r2SCAN+rVV10 run on CsAuSe2 (space group C2/c, monoclinic) finished: ΔHf = -0.6 eV/atom
DFT-PBE run on Y2Zn2Al (space group Immm) finished: ΔHf = -0.4 eV/atom
r2SCAN+rVV10 run on NaCdAs (space group P4/nmm) finished: ΔHf = -0.5 eV/atom
DFT-r2SCAN run on DyZrB4 (space group P6/mmm, hexagonal) finished: ΔHf = -0.9 eV/atom
DFT-r2SCAN run on Zr7Nb (space group P-6m2, hexagonal) finished: ΔHf = 0.1 eV/atom
DFT-r2SCAN run on Tl7Se8 (space group Fm-3m, cubic) finished: ΔHf = -0.3 eV/atom
DFT-r2SCAN run on Li2La3O6 (space group Fmmm, orthorhombic), no spin finished: ΔHf = -3.0 eV/atom
r2SCAN+rVV10 run on Li4BaCd (space group P-3m1, trigonal) finished: ΔHf = -0.1 eV/atom